Ir(111), with a quarter layer of O in fcc hollows (2×2), band of the wag of CH2 bonded to C and Ir (one mode per cell) at the reacting site after the step Pt(MeCp)Me3 → C9H15Pt* + H* (Pt(MeCp)Me3 dissociates at a C-H bond of the ring's methyl), 1.0 nm² cell by rev-vdW-DF2 (remark: not checked against measurements; the product may have lower forms) => IR intensity per cell with the field normal to the surface 0.2 km/mol
pristine Rh(111) slab, band of the antisymmetric C-H stretch of CH3 bonded to Al (2 modes per cell) at the reacting site before the step Cl* + AlMe2* → AlMe2Cl (earlier: AlMe2Cl monomer dissociates at its bond to Cl), 1.0 nm² supercell by PBEsol (remark: not checked against measurements) => IR intensity per cell with the field normal to the surface 0.0 km/mol
amorphous HfO2 with 6.7 OH per nm², band of the antisymmetric Hf-O stretch of OH bonded to two Hf (the higher in wavenumber of 2 such; one mode per cell) at the reacting site after the step O-HfCl3* + H2O → O-HfCl2(OH)* + HCl (earlier: HfCl4 binds at O-H and loses Cl as HCl), 1.2 nm² cell by PBEsol (remark: not checked against measurements; one small patch, and a learned potential made the glass; the product may have lower forms; less sure, as it couples to atoms that were held) => IR intensity per cell with the field normal to the surface 4.7 km/mol
α-cristobalite SiO2(101) with 4.9 single silanols per nm², band of the Si-O stretch of OH bonded to Si (mixed with the motion of the slab's own bonds; 2 modes per cell) at the reacting site before the step O-HfCl3* + NH3 → O-HfCl2(NH2)* + HCl (earlier: HfCl4 binds at O-H and loses Cl as HCl), 1.6 nm² cell by PBEsol (remark: not checked against measurements; rough, from few k-points) => IR intensity per cell summed over both in-plane directions 160 km/mol
a-InGaZnO4 terminated by OH at an areal density of 6.9 nm⁻², band of the C-H stretch of CH bonded to two C and O (one mode per cell) at the reacting site before the step O-AlMe(OiPr)* + H2O → O-Al(OH)(OiPr)* + CH4 (earlier: AlMe2(OiPr) monomer binds at O-H and loses Me as CH4), 1.2 nm² supercell by r²SCAN+rVV10 (remark: not checked against measurements; one small patch, and a learned potential made the glass) => IR intensity per cell with the field normal to the surface 7.8 km/mol
hydroxylated (0001) surface of α-Al2O3 at a bridging OH coverage of 15.3 nm⁻², band of the symmetric Ru-C stretch of CH bonded to two C and Ru (one mode per cell) at the reacting site after the step O-H* + Ru(EtCp)2 → O-Ru(EtCp)* + EtCpH, 1.4 nm² supercell by PBEsol (remark: not checked against measurements; the product may have lower forms; less sure, as it couples to atoms that were held; rough, from few k-points) => IR intensity per cell summed over both in-plane directions 120 km/mol
pristine Mo(110) slab, band of the scissor of CH2 bonded to C and three Mo (one mode per cell) at the reacting site before the step Et* + H* → C2H6 (earlier: C2H6 dissociates at a bond to H), 1.1 nm² supercell by r²SCAN+rVV10 (remark: not checked against measurements) => IR intensity per cell with the field normal to the surface 0.7 km/mol
otherwise H-terminated Ge(110), band of the scissor of SiH2 bonded to Ge and Si (one mode per cell) at the reacting site after the step Si2H6(g) → Si2H5* + H* (at two bonded surface atoms (bare Ge and bare Ge)), 1.4 nm² supercell by r²SCAN+rVV10 (remark: not checked against measurements; the product may have lower forms) => IR intensity per cell with the field normal to the surface 8.2 km/mol
pristine Ru(0001) slab, band of the Ru-C stretch of CH3 bonded to Al and Ru (mixed with the Al-C stretch of CH3 bonded to Al and Ru; one mode per cell) at the reacting site after the step AlMe3 → AlMe2* + Me*, 1.0 nm² supercell by rev-vdW-DF2 (remark: not checked against measurements; the product may have lower forms) => IR intensity per cell with the field normal to the surface 2.0 km/mol
clean 2×1-reconstructed Si(001) surface, band of the bend of H bonded to Si and Sn (the higher in wavenumber of 2 such; one mode per cell) at the reacting site after the step SnH4(g) → SnH3* + H* (at neighbouring atoms of two dimers in one row (bare Si and bare Ge)), 2.4 nm² supercell by rev-vdW-DF2 (remark: not checked against measurements; the product may have lower forms) => IR intensity per cell with the field normal to the surface 0.3 km/mol
β-Si3N4(0001) with NH2 and NH coverages of 6.0 and 6.0 nm⁻², band of the N-H stretch of hydrogen-bonded NH bonded to two Si (the lower in wavenumber of 2 such; one mode per cell) at the reacting site before the step N-H* + N-Hf(NH2)3* → (N)2Hf(NH2)2* + NH3 (earlier: HfCl4 binds at N-H and loses Cl as HCl, then NH3 replaces the grafted group's Cl with NH2, releasing HCl (three times)), 1.5 nm² supercell by PBEsol (remark: not checked against measurements; rough, from few k-points) => IR intensity per cell summed over both in-plane directions 1700 km/mol
GaAs(110) surface with each top-layer Ga capped by one OH and each top-layer As by one H, band of the O-H stretch of OH bonded to Ga (4 modes per cell) at the reacting site before the step O-H* + SiMe3(NMe2) → O-SiMe3* + HNMe2, 1.4 nm² supercell by rev-vdW-DF2 (remark: not checked against measurements) => IR intensity per cell with the field normal to the surface 35 km/mol
bare Co(0001), band of the antisymmetric C-H stretch of CH3 bonded to C (2 modes per cell) at the reacting site after the step EtSH → SEt* + H* (EtSH dissociates at a bond to H), 0.8 nm² cell by r²SCAN+rVV10 (remark: not checked against measurements; the product may have lower forms) => IR intensity per cell with the field normal to the surface 13 km/mol
hydroxylated monoclinic ZrO2(-111), with 4.5 bridging OH per nm², band of the Hf-O stretch of O bonded to Hf and three Zr (mixed with the Zr-O stretch of O bonded to Hf and three Zr; Zr-O stretch of O bonded to Hf and Zr; one mode per cell) at the reacting site before the step O-H* + O-HfCl3* → (O)2HfCl2* + HCl (earlier: HfCl4 binds at O-H and loses Cl as HCl), 1.3 nm² cell by r²SCAN+rVV10 (remark: not checked against measurements; less sure, as it couples to atoms that were held) => IR intensity per cell with the field normal to the surface 62 km/mol